First-principles data

vdW-DF predicts that triclinic HfSnPtSe3S3 [P1] (remark: doubtful: the cell and its end members may not have kept one structure) has an energy relative to the composition-weighted average of HfSnPtS6 and HfSnPtSe6 in their P312 forms of 0.080 meV atom⁻¹.